Simulation summary

1. V3W5 (No. 123): r2SCAN meta-GGA single-crystal elastic constant C11 454 GPa, single-crystal elastic constant C12 181 GPa, single-crystal elastic constant C13 183 GPa, single-crystal elastic constant C33 462 GPa, single-crystal elastic constant C44 78.9 GPa, single-crystal elastic constant C66 81.8 GPa